{"compound": "bare AlN(10-10)", "system": "surface Al atom (bonded to 3 N, and to O of the adsorbate; level with the adsorbate-free surface's top heavy atom) beside intact adsorbed MoO2Cl2, coverage 1.08 per nm²", "method": "PBEsol ΔSCF on r2SCAN+rVV10 geometries", "remark": "its lab check passed, but had no case like this; partly dissociated, with a bond stretched by over 18%; its calibration, in a metal, may not carry over; at best metastable, as a reacted form is lower", "core-level Al 2p3/2 binding energy (from the vacuum level of the adsorbate-free surface, calibrated to one measured line) [eV]": 77.78}
{"compound": "bare Al(111) surface", "system": "surface Al atom (bonded to 9 Al, and to C of the adsorbate; 0.1 Å above the adsorbate-free surface's top heavy atom) beside the adsorbed product of the step Mo(CO)6 → Mo(CO)5* + CO*, adsorbed at an areal density of 0.91/nm²", "method": "PBEsol ΔSCF on r2SCAN+rVV10 geometries", "remark": "its lab check passed, but had no case like this; the product may have lower forms", "core-level Al 2p3/2 binding energy (from the Fermi level, calibrated to one measured line) [eV]": 72.91, "core-level Al 2p3/2 binding-energy shift (relative to the substrate's own line) [eV]": 0.27}
{"compound": "clean α-Al2O3(0001) surface", "system": "surface Al atom (bonded to H and 3 O; 0.5 Å above the adsorbate-free surface's top heavy atom) beside reacted SiH3(NiPr2) (split into C6H16NSi (on Al and O) and H (on Al)), adsorbed at an areal density of 0.73/nm²", "method": "PBEsol ΔSCF on r2SCAN+rVV10 geometries", "remark": "its lab check passed, but had no case like this; its calibration, in a metal, may not carry over; other products may be lower", "core-level Al 2p3/2 binding energy (from the vacuum level of the adsorbate-free surface, calibrated to one measured line) [eV]": 77.38}
{"compound": "bare, unpassivated (110) RuAl", "system": "surface Al atom (bonded to 6 Ru and 3 Al, and to F of the adsorbate; 0.1 Å above the adsorbate-free surface's top heavy atom) beside intact adsorbed TaF5, adsorbed at an areal density of 1.00/nm²", "method": "RPBE ΔSCF on r2SCAN+rVV10 geometries", "remark": "its lab check passed, but had no case like this; its calibration, in a metal, may not carry over", "core-level Al 2p3/2 binding energy (from the Fermi level, calibrated to one measured line) [eV]": 72.44}